Computed values

Formula	System	Functional	Remark	Initial-state In 1s binding-energy shift (relative to its element's mean in the defect-free film) [eV]	Initial-state In 1s binding-energy shift (relative to the same atom without the defect) [eV]
amorphous indium-gallium oxide (1:2 In:Ga)	In atom (bonded to 6 O; to 5 O without the defect; 3.89 Å from the defect) at an O vacancy (charge +2; the missing O was bonded to 3 In and 1 Ga; nearest metals In at 2.3 Å, In at 2.3 Å, Ga at 2.5 Å, In at 2.9 Å and Ga at 3.6 Å)	r2SCAN	not checked against measurements; a learned potential made the glass; includes a lasting rearrangement of the glass; without the cell's charged background, about 0.2 eV higher per unit of positive charge; with the core hole its sign may differ	0.22	0.16